Compound	Space group	Case	Functional	Result
Ba3CaP2Br2	Cm, monoclinic	-	r²SCAN with spin–orbit coupling	valence spin splitting 10 meV; valence spin splitting coefficient α 0.06 eV Å; conduction spin splitting 0.00 meV
La2Cu3Sn6	Cmcm	119Sn Mössbauer spectrum	r²SCAN	mean isomer shift against CaSnO3 or SnO2 2.02 mm/s